Computed values

Crystal & Space group & Functional & Result \\
\hline
BaLa2CuS4 & Cmcm & r²SCAN+rVV10 & reflectivity at 450 nm 24 %; reflectivity at 550 nm 19 %; reflectivity at 633 nm 16 %; reflectivity at 650 nm 16 % \\
cubic Cs₃AsO₃ & P2₁3, cubic & r²SCAN+rVV10 & formation energy -1.75 eV atom⁻¹ \\
rhombohedral MgSiB & R3m, rhombohedral & DFT-r2SCAN & reflectivity at 450 nm 44 %; reflectivity at 550 nm 37 %; reflectivity at 633 nm 29 %; reflectivity at 650 nm 29 % \\
inverse perovskite Nd₃PbN & - & r²SCAN+rVV10 & Vzz at the Pb nucleus 0.00 ×10²¹ V/m²; Vzz at the N nucleus 0.00 ×10²¹ V/m² \\
rhombohedral Tl₂VTe₃O₁₂ & R3̄m, rhombohedral & DFT-r2SCAN & energy offset ΔE to the next same-spin valence band 1.66 eV \\
V2NiRh3 & Cmmm & DFT-r2SCAN & plasma energy ħω_p 4.08 eV; √⟨v_F²⟩ 3.32 ×10⁵ m/s; ρλ 11.1 ×10⁻¹⁶ Ω m²; smallest intraband plasma frequency 3.60 eV; largest intraband plasma frequency 4.62 eV; ρ × λ (best axis) 9.40 ×10⁻¹⁶ Ω m² \\
Sr2AgZn4Sn3 & P-4m2 & DFT-r2SCAN & plasma energy ħω_p 4.25 eV; √⟨v_F²⟩ 7.59 ×10⁵ m/s; ρλ 21.6 ×10⁻¹⁶ Ω m²; smallest intraband plasma frequency 2.85 eV; largest intraband plasma frequency 4.80 eV; ρ × λ (best axis) 16.8 ×10⁻¹⁶ Ω m² \\
Bi2NiUO8 & Cmmm & r²SCAN+U & average Bi Bader charge 2.27 e; average Ni Bader charge 1.40 e; average U Bader charge 3.02 e; average O Bader charge -1.12 e \\